{"formula": "Al(CH3)* on Al/Ni-terminated NiAl(110)", "case": "0.94 nm² surface supercell", "xc": "rev-vdW-DF2", "remark": "not checked against measurements", "ΔE_f per adsorbate at 1.1 nm^-2 vs. Al(s), CH4(g), H2(g), mean [eV]": -0.31, "ΔE_f per adsorbate at 2.1 nm^-2 vs. Al(s), CH4(g), H2(g), mean [eV]": -0.35, "ΔE_f per adsorbate at 3.2 nm^-2 vs. Al(s), CH4(g), H2(g), mean [eV]": -0.36, "ΔE_f per adsorbate at 4.3 nm^-2 vs. Al(s), CH4(g), H2(g), mean [eV]": -0.39, "ΔE_f per adsorbate at 5.3 nm^-2 vs. Al(s), CH4(g), H2(g), mean [eV]": -0.39, "ΔE_f per adsorbate at 6.4 nm^-2 vs. Al(s), CH4(g), H2(g), mean [eV]": -0.38}
{"formula": "reaction RuF* → Ru* + F* on Ru(0001) precovered with 9.8 NH per nm²", "case": "1.02 nm² surface supercell", "xc": "rev-vdW-DF2", "remark": "this method puts whole depositions too far uphill; the layer rearranges into a higher form than its reference, and a lower one may exist", "reaction energy relative to isolated adsorbed species, without coadsorbate interactions [eV]": 0.81}
{"formula": "free-standing (001) slab of monoclinic (P21/c) Hf0.5Zr0.5O2 with 2 cation layers", "case": "Hf/Zr alternating plane by plane, lateral cell relaxed, areas of the unrelaxed cut, unpassivated", "xc": "r2SCAN+rVV10", "remark": "not checked against measurements", "E(parent bulk) − E(monoclinic P21/c bulk) [meV per cation]": 0.4}
{"formula": "isolated system of one neutral tungsten atom and one neutral lead atom", "case": "lowest-energy spin-unrestricted solution found", "xc": "scalar-relativistic LDA", "remark": "unlike r2SCAN's", "N_α − N_β at R = 1.2 Å": 0.00, "N_α − N_β at R = 2.2 Å": 2}
{"formula": "amorphous InGaZnO4 (a-InGaZnO4)", "case": "Zn atom (neighbours O at 1.85, 1.91, 1.96 and 2.16 Å; nearest metal Zn at 2.75 Å; 2.4 Å from the defect) at an O vacancy (charge +2; the missing O was bonded to 1 In, 1 Ga and 1 Zn; nearest metals In at 2.1 Å, Ga at 2.3 Å, Zn at 2.4 Å, In at 3.0 Å and In at 3.4 Å)", "xc": "r2SCAN ΔSCF", "remark": "not checked against measurements; a learned potential made the glass; without the cell's charged background, about 0.2 eV higher per unit of positive charge", "core-electron binding energy shift ΔCEBE of Zn 2p from the Zn mean in the defect-free film [eV]": 0.09}
{"formula": "amorphous In-Ga-Zn-O (In:Ga:Zn = 3:1:1)", "case": "O atom (bonded to 2 In and 1 Zn; 3.70 Å from the defect) at interstitial H (charge -1; as H on metal; nearest metals In at 1.9 Å, In at 2.0 Å, In at 2.7 Å, Zn at 2.9 Å and In at 3.2 Å)", "xc": "HSE06 on r2SCAN geometries", "remark": "such values missed their lab check; a learned potential made the glass; usually not the lowest form at this charge; includes a lasting rearrangement of the glass", "¹⁷O quadrupolar coupling constant C_Q [MHz]": 5.55}
{"formula": "clean m-HfO2(001)", "case": "etch step SF6(g) → 2 F (each on 2 Hf) + SF4 (on 1 O) (SF6 breaking its S-F bond), surface unit cell of 1.06 nm²", "xc": "HSE06-D3(BJ)//r2SCAN+rVV10", "remark": "not checked against measurements; the surface is metastable, as it has a lower form", "barrier height measured from the adsorbed state [eV]": 1.51, "energy of the TS referenced to the separated reactants [eV]": 1.17, "E_a,rev [eV]": 4.71, "effective activation energy E_a,eff (largest uphill climb from any state to a later one) [eV]": 1.51}
{"formula": "dried non-crystalline SiO2 with strained, surface-exposed Si and free OH at an areal density of 1.4 nm⁻²", "case": "surface O atom (bonded to Si, and to C of the adsorbate; 0.2 Å below the adsorbate-free surface's top heavy atom) beside reacted MeCHO (inserted into a surface Si-O bond), adsorption density 0.69 nm⁻²", "xc": "r2SCAN+rVV10", "remark": "one small patch, and a learned potential made the glass; the surface is metastable, as it has a lower form; other products may be lower", "r(O-Si) [Å]": 1.61, "d(O–C_ads) [Å]": 1.41}